DFT results

compound & symmetry & case & method & remark & defect formation energy [eV] \\
\hline
trigonal Ir2Cu3Al3 & P3m1 & neutral missing aluminum atom (v_Al) (6-fold site), 32-atom cell, from the pure elements & DFT-PBEsol & - & 2.18 \\
monoclinic TiCu6Al6 & C2/m & neutral carbon interstitial (C_i), 26-atom cell, from the pure elements & vdW-DF-cx & doubtful: it includes the strain energy of another functional's geometry & 1.96 \\
monoclinic Li2YBiTe4 & P2/m & neutral lithium antisite on the tellurium site (Li_Te) (next to 2 Bi, 3 Li and 1 Y), 32-atom cell, from the pure elements & mBEEF & doubtful: it includes the strain energy of another functional's geometry & 1.33 \\
rhombohedral VTi3C3N & R3m & neutral missing carbon atom (Va_C) (site 1 of 3), 32-atom cell, from the pure elements & PET-OMat-S (machine-learned potential) & - & 0.97 \\
Ba2Ti5O9 & P4/mmm & neutral Ba vacancy, 32-atom cell, from the pure elements & SevenNet-0 (machine-learned potential) & - & 3.87 \\
hexagonal VSe2 & P63/mmc & neutral missing selenium atom (Va_Se) (site 2 of 2), 36-atom cell, V-rich & rVV10 & - & 0.29 \\
hexagonal Y2Ir3Ga & P63/mmc & neutral yttrium antisite on the iridium site (Y_Ir), 36-atom cell, from the pure elements & r2SCAN+D3(BJ)-ATM+SOC & doubtful: it includes the strain energy of another functional's geometry & 2.32 \\
YMnCrSi2 & I-4m2 & neutral Y-on-Cr antisite, 25-atom cell, from the pure elements & PET-OMat-S (machine-learned potential) & - & 1.68 \\
orthorhombic Sc3Se & Pnma & neutral missing selenium atom (v_Se), 32-atom cell, Se-rich & MACE-MPA-0 (machine-learned potential) & - & 3.74 \\
hexagonal Ca3AsP2 & P-62m & neutral calcium antisite on the arsenic site (Ca_As), 36-atom cell, from the pure elements & r2SCAN+rVV10 & doubtful & 4.52 \\
monoclinic Sn3GeSi10 & Cm & neutral hydrogen interstitial (H_i), 42-atom cell, from the pure elements & DFT (LDA) & doubtful: it includes the strain energy of another functional's geometry & 0.59 \\
tetragonal HfPd6In & P4/mmm & neutral indium antisite on the palladium site (In_Pd) (next to 4 In and 8 Pd), 32-atom cell, from the pure elements & MACE-MPA-0 (machine-learned potential) & - & 0.38 \\
trigonal Pt2AgTe3 & P-3m1 & neutral interstitial platinum (Pt_i), 36-atom cell, from the pure elements & hybrid DFT (HSE06) & doubtful: it includes the strain energy of another functional's geometry & 0.72 \\
ReO3-type AlF3 & - & neutral interstitial aluminum (Al_i), 64-atom cell, Al-rich & PET-OMAD-S (machine-learned potential) & - & 3.56 \\
monoclinic Mg4Pt5Sn6 & Cm & neutral magnesium antisite on the platinum site (Mg_Pt) (site 4 of 5), 45-atom cell, from the pure elements & DFT-PBEsol & - & 2.36 \\
NaLa2TlTe4 & P2/m & neutral Cu interstitial, 32-atom cell, from the pure elements & optB88-vdW & doubtful: it includes the strain energy of another functional's geometry & 1.35 \\
tetragonal ScNi2Zn & P4/mmm & neutral missing scandium atom (v_Sc), 32-atom cell, from the pure elements & DFT (r2SCAN) & - & 3.38 \\
hexagonal TaNb2MoS8 & P-6m2 & neutral missing sulfur atom (v_S) (site 4 of 4), 48-atom cell, from the pure elements & MACE-MPA-0 (machine-learned potential) & doubtful: it includes the strain energy of another functional's geometry & 2.47 \\
tetragonal Nb4NiGa & P4/mcc & neutral missing gallium atom (v_Ga), 24-atom cell, from the pure elements & DFT (r2SCAN) & - & 3.25 \\
tetragonal Hf4GeSi & I422 & neutral missing hafnium atom (v_Hf), 24-atom cell, from the pure elements & SCAN+rVV10 & doubtful: it includes the strain energy of another functional's geometry & 4.64 \\
tetragonal VRuIr6 & P4/mmm & neutral vanadium antisite on the ruthenium site, 32-atom cell, from the pure elements & r2SCAN+SOC & doubtful: it includes the strain energy of another functional's geometry & -2.04 \\
tetragonal Ta4Nb3V & P4/mmm & neutral niobium antisite on the vanadium site (Nb_V), 32-atom cell, from the pure elements & MACE-MPA-0 (machine-learned potential) & - & -0.01 \\
tetragonal HfSn2SiO8 & I-4m2 & neutral missing silicon atom (v_Si), 48-atom cell, from the pure elements & hybrid DFT (HSE06) & doubtful: it includes the strain energy of another functional's geometry & 13.50 \\
tetragonal Al2S2Se & I41md & neutral missing aluminum atom (v_Al), 40-atom cell, from the pure elements & PET-OMat-S (machine-learned potential) & - & 4.11 \\
rhombohedral CaMg2LaAg4 & R-3m & neutral silver antisite on the calcium site (Ag_Ca), 32-atom cell, from the pure elements & DFT (LDA) & doubtful: it includes the strain energy of another functional's geometry & 1.21 \\
tetragonal CsZn4As3 & P4/mmm & neutral missing arsenic atom (v_As) (8-fold site), 32-atom cell, from the pure elements & hybrid DFT (HSE06) & doubtful: it includes the strain energy of another functional's geometry & 2.05 \\
trigonal Zr3RhCu2Al3 & P31m & neutral missing aluminum atom (v_Al), 27-atom cell, from the pure elements & r2SCAN+D3(BJ)-ATM & - & 3.16 \\
tetragonal Sr2Pd4Zn3Al & P-4m2 & neutral missing palladium atom (v_Pd) (site 1 of 3), 30-atom cell, from the pure elements & PET-OMat-S (machine-learned potential) & - & 1.31 \\
monoclinic BaScAuSe3 & P21/m & neutral gold antisite on the scandium site (Au_Sc), 24-atom cell, from the pure elements & PET-MAD-S 1.6 (machine-learned potential) & - & 6.05 \\
tetragonal TiSiC2 & P-4m2 & neutral titanium antisite on the silicon site (Ti_Si), 32-atom cell, from the pure elements & MACE-MPA-0 (machine-learned potential) & - & 0.63 \\
tetragonal InGa4P3As2 & I-4m2 & neutral missing phosphorus atom (v_P) (site 2 of 2), 30-atom cell, from the pure elements & DFT-PBEsol & - & 3.45 \\
tetragonal HfAuAg & I4mm & neutral carbon interstitial (C_i), 27-atom cell, from the pure elements & SevenNet-0 (machine-learned potential) & - & 1.95 \\